Simulation summary

1. bixbyite indium sesquioxide, C(O)-Sn(In) complex, charge 0, spin 1/2, on the In site with 6 O at a mean 2.18 Å, about C1 symmetry, nucleus: C with 1 Sn at 2.12 Å and 3 In at 2.15 to 2.40 Å, part of the defect and with the most spin: r2SCAN on HSE06 geometries (remark: in a test radical the isotropic part was over 25% off the all-electron value) ¹³C isotropic hyperfine parameter a_iso 126 MHz, axial component b of the carbon-13 hyperfine tensor (A∥ = a + 2b) 59.2 MHz
2. amorphous ternary oxide containing indium and zinc in a mole ratio of 5 to 1, O atom (neighbours In at 2.17 Å (which has 6 O), In at 2.18 Å (4 O), In at 2.21 Å (6 O), In at 2.25 Å (5 O); 2.41 Å from the defect) at an O vacancy (charge 0; the missing O was bonded to 4 In; nearest metals In at 1.9 Å, In at 1.9 Å, In at 2.3 Å, In at 2.4 Å and In at 3.8 Å), 1 eV broadening applied, energy calibrant: measured ZnO peak: LAK with a full core hole on r2SCAN geometries (remark: not checked against measurements; a learned potential made the glass; it may ionize in a larger cell) O K-edge absorption cross section at the 1st of 2 peaks 1.18 Mb, maximum cross-section σ_max of O K-edge absorption peak 2 of 2 0.68 Mb
3. SiO2 on Si(110), interstitial H (charge +1; 0.6 Å into the Si from the interface; nearest its centre are H at 0.0 Å, Si at 1.6 Å and Si at 1.6 Å) in a stack: PBEsol on HSE06 geometries (remark: atoms' shifts narrowly missed their lab check; one small model of the interface) initial-state Si 2p core-level shift (CLS) in binding energy due to the defect for a single atom at 1.6 Å from its centre (lower in value of 2 inequivalent sites there) 0.97 eV, defect-induced chemical shift of the silicon 2p binding energy (initial state, one atom, higher-valued of 2 environments at 1.6 Å from the defect centre) 1.04 eV, defect-induced O 1s BE shift in the initial-state approximation (one atom, 2.4 Å from the defect center) 0.73 eV, defect-induced O 1s BE shift in the initial-state approximation (one atom, 2.5 Å from the defect center) 0.67 eV, defect-induced Si 2p BE shift in the initial-state approximation (one atom, 3.0 Å from the defect center) 0.48 eV, defect-induced O 1s BE shift in the initial-state approximation (one atom, 3.1 Å from the defect center) 0.44 eV
4. 4H-carborundum, O(C)-Ti(Si) complex, most favourable atomic arrangement for each defect charge: HSE06 hybrid DFT (remark: not checked against measurements) (2+/+) double donor level above the valence band 1.56 eV, pressure dependence of the (+2/+1) level above EV, d(ET − EV)/dP 8 meV/GPa, pressure coefficient of the energy separation from the (+2/+1) level up to the CBM -6 meV/GPa
5. La2O3(0001) (hexagonal, hydroxylated, 10.0 OH/nm²), surface O atom (bonded to 2 H and 2 La; donating 2 H bonds to O; 0.3 Å above the adsorbate-free surface's top heavy atom) beside reacted HBr (split into Br (on La) and H (on O)), adsorbed at a surface density of 0.83 × 10¹⁴ per cm²: r2SCAN ΔSCF on r2SCAN+rVV10 geometries (remark: its lab check passed, but had no case like this; one of several forms of this termination; the surface is metastable, as it has a lower form; the substrate's O line converged slowly; other products may be lower; a little less sure, as it converged slowly) O 1s BE shift from the substrate signal 4.11 eV, relaxation contribution to the O 1s chemical shift with respect to the substrate peak 1.98 eV
6. amorphous InGaZnO4 slab bearing 6.9 OH per square nanometer of surface, band of the torsion of OH bonded to Ga (one mode per cell) at the reacting site before the step O-H* + MoO2Cl2 → O-MoO2Cl* + HCl, 1.2 nm² per periodic cell: r2SCAN+rVV10 (remark: not checked against measurements; one small patch, and a learned potential made the glass) infrared intensity per cell for polarization perpendicular to the surface 17 km/mol
7. the reaction Ru(C2H5)Cp(CO)2* → RuCp(CO)2* + C2H5* on Ru(0001) precovered with 3.1 C2H5 per nm², 1.59 nm² cell: harmonic transition-state theory on rev-vdW-DF2 (remark: this method missed its lab check on clean surfaces' barriers; the barrier may be too high, as the path starts above the reactants' lowest state; any barrier to entering the layer is left out; may be too fast, as any rise to the separated fragments isn't counted) log10 of the probability of reaction per impinging gas molecule at 300 °C, provided the layer does not block it 0.0
8. ScCl3 on the Al/Sc-terminated (111) surface of Al3Sc at an initial CH3CH(CH2)CH3 coverage of 3.4 nm⁻², slab cell with a surface area of 1.16 nm²: rev-vdW-DF2 (remark: the layer rearranges into a higher form than its reference, and a lower one may exist) d(Sc_ads–Al_surf), shortest 2.84 Å, d(Cl_ads–Sc_surf), shortest 2.61 Å, longest intra-adsorbate Sc-Cl bond length 2.49 Å
9. bare Rh(111), Mo atom (bonded to O and 4 Cl, and to Rh of the surface) of intact adsorbed MoOCl4, coverage 1.01 per nm²: RPBE ΔSCF on r2SCAN+rVV10 geometries (remark: not checked against measurements; at best metastable, as a reacted form is lower; less sure for a transition metal in a compound) vacuum-referenced Mo 3d5/2 BE shift (WF of the adsorbate-free surface added) from Mo coordinated to O and 4 Cl in MoOCl4 vapor -5.55 eV
10. cleavage of the Si–O bond by aqueous HF2⁻ in the Si(OH)2F-OSiH3 cluster model of SiO2, A-type (associative) path, +1 explicit H2O, 1 M etchant: ωB97M-V/C-PCM//B3LYP-D4 (remark: this method missed its lab check; the change with temperature is unreliable; with so few waters the barrier may be far off) log10 of the pseudo-first-order Eyring rate constant per bond in s⁻¹ at 80 °C and 1 mol/L etchant 6.2
11. bare molybdenum (110) substrate, band of the W-F stretch of F bonded to Mo and W (2 modes per cell) at the reacting site after the step WF6 → WF5* + F*, 1.1 nm² per periodic cell: rev-vdW-DF2 (remark: the product may have lower forms) ⟨d⟩ of the stretching bonds 1.993 Å
12. bare silicon (001) wafer surface, 2×1 reconstructed, reaction Si(SiH3)4(g) → Si(SiH3)3* + SiH3* (dissociative adsorption; the two halves go to facing atoms of two dimer rows) at whichever two nearby dimer atoms give the lowest path (bare Si and bare Si), in-plane supercell area 2.36 nm²: rev-vdW-DF2//r2SCAN+rVV10 (remark: not checked against measurements; other bonds change too) energy of reaction, from isolated reactants to product -3.82 eV
13. amorphous SiO2 of low density, reaction Si-O + HCl → Si-Cl + H-O of one molecule with one Si-O bond, at one 1.62 Å bond picked for a low transition state, with the attacked Si bonded to 4 O, and the leaving O to 2 Si at an angle of 129° to the bond: transition-state theory on r2SCAN+rVV10 (remark: not checked against measurements; the glass is a bond-switching model; may be several orders of magnitude too high; the attacked bond doesn't fully break; no tunnelling or back reaction) log10 of the first-order rate constant in s⁻¹ at 25 °C for a molecule adjacent to the bond -3.8, log10 of the reaction rate per bond in s⁻¹ at 25 °C, in equilibrium with the gas at 1 bar -5.0
14. gaseous Mg(iPr-amd)2, name: bis(N,N'-diisopropylacetamidinato)magnesium: binary-encounter-Bethe (BEB) theory on G0W0 levels//ωB97X-D3(BJ) (remark: not checked against measurements) Maxwellian-averaged ionization rate coefficient at an electron temperature of 2 eV 2e-15 m³/s, Maxwellian-averaged ionization rate coefficient at an electron temperature of 3 eV 1.4e-14 m³/s, Maxwellian-averaged ionization rate coefficient at an electron temperature of 5 eV 8.3e-14 m³/s, Maxwellian-averaged ionization rate coefficient at an electron temperature of 10 eV 4.2e-13 m³/s
15. α-aluminium oxide (R-3c), Ru(Al) defect, charge +1, spin 1, about C1 symmetry, nucleus: O with 3 Al at 1.89 to 2.06 Å and 1 Ru at 1.98 Å, 1.98 Å from the atom with the most spin: HSE06 hybrid DFT smallest-magnitude principal value of the ¹⁷O hyperfine tensor -1.21 MHz, ¹⁷O HFC principal value Aii (second largest in magnitude) 3.27 MHz, oxygen-17 hyperfine interaction tensor eigenvalue farthest from zero -10.1 MHz, core spin-polarisation contribution to A_iso(¹⁷O) 2.91 MHz
16. m-hafnium dioxide, Se(O) defect, charge +1, spin 1/2, on the O site with 3 Hf at a mean 2.08 Å, about C1 symmetry, nucleus: O with 3 Hf at 2.08 to 2.19 Å, 2.55 Å from the atom with the most spin: DD-PBE0 on HSE06 geometries (remark: this charge is never the stable one) isotropic ¹⁷O hyperfine constant A_iso -12.7 MHz, axial component of the ¹⁷O hyperfine tensor, (A∥ − A_iso)/2 -8.05 MHz, ¹⁷O quadrupole coupling constant -1.37 MHz, net unpaired spin inside the atomic Voronoi polyhedron 0.049 electrons
17. the reaction MoF6* → MoF5* + F* on Si-terminated Mo3Si(110) precovered with 3.0 N(CH3)2 per nm², 1.35 nm² cell: harmonic transition-state theory on rev-vdW-DF2 (remark: this method missed its lab check on clean surfaces' barriers; the layer rearranges into a higher form than its reference, and a lower one may exist; may be too fast, as any rise to the separated fragments isn't counted) log10 k_fwd (s⁻¹) at 200 °C 6.3, log10 k_fwd (s⁻¹) at 300 °C 7.3, log10 k_fwd (s⁻¹) at 400 °C 8.0
18. Si3H8* dissociation to SiH3SiH2SiH2* + H* on the (10-12) face of Si-terminated TaSi2 carrying 7.9 CH3 per nm², slab cell with a surface area of 1.53 nm²: r2SCAN+rVV10//rev-vdW-DF2 (remark: not checked against measurements; the surface itself rearranges; the layer rearranges into a lower form than its reference; an adsorbed state may be short-lived; it may split as it lands; the layer rearranges into a higher form than its reference, and a lower one may exist; the layer has a lower arrangement that the search missed) ΔE_rxn (species adsorbed separately) -0.62 eV
19. diffusion of the interstitial O along the (101)[010] symmetric tilt grain boundary in θ-CuAl2: r2SCAN meta-GGA (remark: not checked against measurements; a lower structure of the clean boundary exists) ΔEm ([010]) 2.22 eV, ΔEm ([-101]) 2.22 eV, minimum migration barrier over directions, relative to the bulk value 0.86 eV, migration barrier in the easiest direction minus the bulk's, plus the segregation energy 0.32 eV
20. HfO2(-111) (monoclinic, fluorinated surface, 18.3 F/nm²), reaction HfCl* + F* + HCl(g) → HfCl2* + HF(g) at a top Hf atom (originally bonded to 6 F; already out on the surface, 6.3 Å from its lattice site), with surface reconstruction, 1.31 nm² surface cell: rev-vdW-DF2//r2SCAN+rVV10 (remark: not checked against measurements; the surface has many rebuilt forms, and lower ones may exist; the surface is metastable, as it has a lower form) ΔE_uptake of the ligand 0.26 eV
21. amorphous ternary oxide containing indium and zinc in a mole ratio of 1 to 5, O atom (bonded to 2 In and 2 Zn; 3.70 Å from the defect) at an O vacancy (charge +2; the missing O was bonded to 4 Zn; nearest metals Zn at 1.9 Å, Zn at 1.9 Å, Zn at 2.1 Å, Zn at 2.3 Å and Zn at 3.4 Å): r2SCAN meta-GGA (remark: such values missed their lab check; a learned potential made the glass; includes a lasting rearrangement of the glass) electric quadrupole coupling constant C_Q of the O-17 nucleus -2.46 MHz, EFG asymmetry parameter η 0.55
22. thermal ALD of Cu on Cu(111) from Cu(P(CH3)3)(acac), then HCOOH, doses: 10 Pa for 2 s then 100 Pa for 10 s, with 5 s purges, acac: acetylacetonate: a mean-field microkinetic model on optB88-vdW//rev-vdW-DF2 (worse than guessing on published processes) (remark: this model missed its lab check; the model has no sink for the precursor's carbon, so any that stays limits growth; unlimited, CVD-like growth from an endless supply of gas, with solid C favoured) net growth per cycle (GPC) of Cu at 300 °C 5800 atoms/nm², net growth per cycle (GPC) of Cu at 400 °C 160 atoms/nm²
23. amorphous InGaZnO_x (In/Ga/Zn molar ratio 1/4/1), O atom (bonded to 2 In and 1 Ga; 3.76 Å from the defect) at interstitial H (charge -1; as H on metal; nearest metals In at 1.8 Å, In at 3.0 Å, Ga at 3.1 Å, Ga at 3.2 Å and Ga at 3.2 Å): r2SCAN meta-GGA (remark: not checked against measurements; a learned potential made the glass; usually not the lowest form at this charge; includes a lasting rearrangement of the glass; without the cell's charged background, about 0.2 eV higher per unit of positive charge; with the core hole its sign may differ) O 1s binding energy shift in the initial-state approximation, relative to the O mean in the pristine film -0.16 eV, O 1s binding energy shift without final-state effects, relative to the same atom in the absence of the defect -0.29 eV
24. ordered Ga0.125Al0.875N (Cm), vanadium incorporated on the aluminum sublattice, ordered alloy, Wyckoff position 4b coordinated by 4 N atoms at 1.89 Å on average, using elemental reservoirs: rev-vdW-DF2 with HSE06 band edges (remark: not checked against measurements) defect formation energy with EF halfway between the VBM and CBM 2.41 eV, lowest-formation-energy charge state at midgap 1 e
25. B1 magnesium monoxide, Re(Mg) defect, total magnetization (μB): 3 for q = +2, 2 for q = +1: HISS (remark: this method missed its lab check) (2+/+) double donor level above the valence band 4.21 eV, (2+/+) double donor level below the conduction band 3.60 eV
26. monoclinic ZrO2 (P21/c), As on O's site, on the O site with 4 Zr neighbours at a mean 2.21 Å, net spin 0 μB at charge +5 and 1 μB at charge +4, in a metastable form at charge +5: DD-r2SCAN (remark: it has rearranged away from the named sites; one charge is never the lowest (negative U); an unsure charge correction; such values missed their lab check) Franck–Condon relaxation energy in charge state +5 after a vertical transition from charge state +4 1.70 eV, mean number of phonons emitted (Huang–Rhys factor) on relaxing in charge state +5 from the charge +4 geometry 55, effective harmonic phonon energy of the q = +5 potential energy curve in the +5/+4 configuration coordinate diagram 27 meV, Franck–Condon relaxation energy in charge state +4 after a vertical transition from charge state +5 2.81 eV, mean number of phonons emitted (Huang–Rhys factor) on relaxing in charge state +4 from the charge +5 geometry 110, effective harmonic phonon energy of the q = +4 potential energy curve in the +5/+4 configuration coordinate diagram 24 meV
27. single Au atom adsorbed on clean TaC(100): transition-state theory on rev-vdW-DF2 with r2SCAN+rVV10's prefactor (remark: the same calculation in r2SCAN+rVV10 missed its lab check on barriers; only a scale, as the barrier is under 3 kT) Γ_hop per path in the easiest direction at 25 °C 8.1e+10 s⁻¹, Γ_hop per path in the easiest direction at 100 °C 1.4e+11 s⁻¹, Γ_hop per path in the easiest direction at 250 °C 2.6e+11 s⁻¹, Γ_hop per path in the easiest direction at 400 °C 3.7e+11 s⁻¹
28. amorphous ternary oxide containing indium and gallium in a mole ratio of 1 to 5, O atom (neighbours Ga at 1.83 Å (which has 4 O), Ga at 1.85 Å (3 O), Ga at 2.02 Å (5 O); 3.01 Å from the defect) at an O vacancy (charge +1; the missing O was bonded to 3 Ga; nearest metals Ga at 1.9 Å, Ga at 2.0 Å, Ga at 2.4 Å, Ga at 2.9 Å and In at 3.7 Å): LAK on r2SCAN geometries (remark: a learned potential made the glass; this form is never the stable one in HSE06) s-projected atomic spin population (PAW sphere) 0.004 electrons, p contribution to the atom's net spin in its projector augmented-wave (PAW) sphere 0.047 electrons
29. surface reaction Al(C2H5)Cl2* → Al(C2H5)Cl* + Cl* on aluminum-terminated D023-ZrAl3(110): harmonic transition-state theory on optB88-vdW//rev-vdW-DF2 (remark: the same calculation in rev-vdW-DF2 missed its lab check on barriers) log10 k_fwd (s⁻¹) at 200 °C 11.5, log10 k_fwd (s⁻¹) at 300 °C 11.7, log10 k_fwd (s⁻¹) at 400 °C 11.9, log10 of the reverse rate constant in s⁻¹ at 300 °C, per site at unit coverages 11.6, log10 γ at 300 °C, γ = reaction probability per gas-surface collision 0.0
30. HfB2 (hafnium diboride) (P6/mmm), molybdenum diffusion by exchange with a vacancy, replacing hafnium, with a hafnium-site vacancy as its partner: r2SCAN meta-GGA (remark: not checked against measurements; a lower path may be missing; activation energies built on it missed their lab check) Em in the (001) plane 6.61 eV, highest saddle-point energy for solute jumps, relative to the most stable solute–vacancy pair 6.61 eV
31. organosilicate glass (SiCOH) with one methyl group to three Si (modelled as Si30C10O55H30), reaction Si-O + HBr → Si-Br + H-O of one molecule with one Si-O bond, at one 1.61 Å bond picked as typical, with the attacked Si bonded to 4 O, and the leaving O to 2 Si at an angle of 138° to the bond, in the product: r2SCAN+rVV10 (remark: the glass is a bond-switching model) QTAIM charge of the attacked Si center 3.13 e, net atomic charge of the leaving O from Bader analysis -1.47 e, Bader charge of the bromine from the molecule -0.68 e, net atomic charge of the transferred H from Bader analysis 0.64 e
32. F segregant at the N-terminated Cu(111)/WC-type TaN(0001) coincidence interface, solute on the most compressed Cu site, one per 0.66 nm², 4:3 cell match, 30° rotation, TaN strain -0.6% and -0.6%: r2SCAN meta-GGA (remark: not checked against measurements; an idealized interface, with no sites tried inside the TaN) solute binding energy relative to a substitutional site in bulk Cu, negative if bound -0.28 eV